DFT results

When Ag3Au5Sn (space group No. 44) is calculated with DFT-r2SCAN (remark: doubtful: the k-mesh, or the interpolation on it, may be too coarse), the lattice constant a is 4.018 Å, the lattice constant b is 9.023 Å and the lattice constant c is 8.970 Å.
When ScZrGa4 (space group No. 216) is calculated with DFT-r2SCAN, the lattice constant a is 7.427 Å.
When a Te_Zn center (site 2 of 3) in 6H-zinc sulphide (space group No. 186) (1 out of 24) is calculated with DFT-r2SCAN, the lattice constant a is 3.835 Å, the lattice constant c is 18.92 Å, the mean distance from the doped site to its 4 nearest neighbours is 2.751 Å and the change in volume per atom is 2.292 %.
When BaHBr2 (space group No. 10) is calculated with DFT-PBEsol, the lattice constant a is 5.360 Å, the lattice constant b is 5.411 Å and the lattice constant c is 7.632 Å.
We ran DFT-HSE06 on Li3PSSe3 (space group Cm) and found that its lattice constant a is 8.217 Å, its lattice constant b is 8.236 Å, its lattice constant c is 6.578 Å, its density is 3.021 g/cm³, its mean distance to the nearest neighbour is 2.258 Å and its mean distance from P to its 4 nearest neighbours is 2.165 Å.
We ran DFT-r2SCAN on vanadium substituting for Ti in TiMo2Si2C5 (space group No. 160) (1 out of 4) and found that its lattice constant a is 3.163 Å, its lattice constant c is 40.56 Å, its mean distance from the doped site to its 4 nearest neighbours is 1.931 Å and its change in volume per atom is -0.725 %.
When W2S3Te (space group No. 8) is calculated with r²SCAN+D3(BJ), the lattice constant a is 13.23 Å, the lattice constant b is 3.258 Å, the lattice constant c is 5.607 Å, the density is 8.200 g/cm³, the mean distance to the nearest neighbour is 2.454 Å and the β of the conventional cell is 97.52 °.
When Y3Te2S2 (space group P-1) is calculated with DFT-r2SCAN, the lattice constant a is 4.034 Å, the lattice constant b is 6.967 Å and the lattice constant c is 7.370 Å.